At the DD-RSH-CAM level, Re on Te's site in α-TeO2 (P41212) (remark: this charge state isn't settled) shows a r$_{min}$(Re–O), charge state q = 0 of 1.84 angstrom, a distance of the Re atom from the lattice site, charge 0 of 0.22 angstrom, a r$_{min}$(Re–O), charge state q = -3 of 1.69 angstrom and a distance of the Re atom from the lattice site, charge -3 of 0.58 angstrom.

According to r2SCAN, a rhenium atom occupying a titanium lattice site in cubic strontium titanium oxide has a r$_{min}$(Re–O), charge state q = +3 of 1.87 angstrom, a distance of the Re atom from the lattice site, charge +3 of 0.00 angstrom, a r$_{min}$(Re–O), charge state q = +1 of 1.93 angstrom, a distance of the Re atom from the lattice site, charge +1 of 0.00 angstrom, a r$_{min}$(Re–O), charge state q = 0 of 1.98 angstrom and a distance of the Re atom from the lattice site, charge 0 of 0.00 angstrom.

At the HSE06 level, a rhenium atom occupying a tungsten lattice site in WO$_3$ (tungstic oxide) (P2$_1$/c, #14) shows a r$_{min}$(Re–O), charge state q = +1 of 1.71 angstrom, a distance of the Re atom from the lattice site, charge +1 of 0.05 angstrom, a r$_{min}$(Re–O), charge state q = 0 of 1.70 angstrom, a distance of the Re atom from the lattice site, charge 0 of 0.10 angstrom, a r$_{min}$(Re–O), charge state q = -1 of 1.70 angstrom and a distance of the Re atom from the lattice site, charge -1 of 0.14 angstrom.